Calculated properties

the gas-phase dissociative ionization e⁻ + MgCp(SMe) → Mg(SMe)⁺ + Cp + 2 e⁻ by CCSD(T)//ωB97X-D3(BJ) (remark: not checked against measurements) -> thermodynamic energy threshold E<sub>thr</sub> at 0 K 10.70 eV
the gas-phase ion-pair formation e⁻ + AsCl2(SMe) → AsCl2⁻ + SMe⁺ (rearranged) + e⁻ by r²SCAN-D4//ωB97X-D3(BJ) (remark: not checked against measurements; a ground state's spin is unsure) -> thermodynamic energy threshold E<sub>thr</sub> at 0 K 8.79 eV
gas-phase dissociative electron attachment e⁻ + Y(iPr-fmd)3 → Y(iPr-fmd)2⁻ + iPr-fmd, iPr-fmd: N,N'-diisopropylformamidinato by ωB97M-V//ωB97X-D3(BJ) (remark: not checked against measurements; a ground state's spin is unsure) -> thermodynamic energy threshold E<sub>thr</sub> at 0 K 5.51 eV
gas-phase ion-pair formation e⁻ + WO2(OtBu)2 → WO(OtBu)2⁺ + O⁻ + e⁻ by PBE0-D3(BJ)//ωB97X-D3(BJ) (remark: not checked against measurements) -> thermodynamic energy threshold E<sub>thr</sub> at 0 K 12.26 eV
the gas-phase dissociative electron attachment e⁻ + ReO2F3 → ReO2F2 + F⁻ by CCSD(T)//ωB97X-D3(BJ) (remark: not checked against measurements; some of this molecule's thresholds have a large triples correction) -> thermodynamic energy threshold E<sub>thr</sub> at 0 K 0.79 eV
gas-phase dissociative ionization e⁻ + Mg(NH2)(OtBu) → Mg(OtBu) + NH2⁺ + 2 e⁻ by CCSD(T)//ωB97X-D3(BJ) (remark: not checked against measurements) -> thermodynamic energy threshold E<sub>thr</sub> at 0 K 14.71 eV
gas-phase dissociative electron attachment e⁻ + In(NH2)(NHtBu)2 → In(NHtBu)2⁻ + NH2 by B2GP-PLYP-D3(BJ)//ωB97X-D3(BJ) (remark: not checked against measurements) -> thermodynamic energy threshold E<sub>thr</sub> at 0 K 1.05 eV
gas-phase dissociative ionization e⁻ + SiMe3(tBu) → SiMe3 + tBu⁺ + 2 e⁻ by CCSD(T)//ωB97X-D3(BJ) (remark: not checked against measurements) -> thermodynamic energy threshold E<sub>thr</sub> at 0 K 10.40 eV
the gas-phase dissociative ionization e⁻ + NbPhF4 → NbF4 + Ph⁺ + 2 e⁻ by PBE0-D3(BJ)//ωB97X-D3(BJ) (remark: not checked against measurements) -> thermodynamic energy threshold E<sub>thr</sub> at 0 K 10.99 eV
gas-phase dissociative ionization e⁻ + Al(EtCp)Me2 → AlMe2 + EtCp⁺ + 2 e⁻ by CCSD(T)//ωB97X-D3(BJ) (remark: not checked against measurements; a ground state's spin is unsure) -> thermodynamic energy threshold E<sub>thr</sub> at 0 K 11.42 eV
gas-phase dissociative ionization e⁻ + LaCl2(OEt) → LaCl2 + OEt⁺ (rearranged) + 2 e⁻ by B2GP-PLYP-D3(BJ)//ωB97X-D3(BJ) (remark: not checked against measurements) -> thermodynamic energy threshold E<sub>thr</sub> at 0 K 11.25 eV
gas-phase ion-pair formation e⁻ + MgCp(SiH3) → MgCp⁺ + SiH3⁻ + e⁻ by B2GP-PLYP-D3(BJ)//ωB97X-D3(BJ) (remark: not checked against measurements) -> thermodynamic energy threshold E<sub>thr</sub> at 0 K 7.92 eV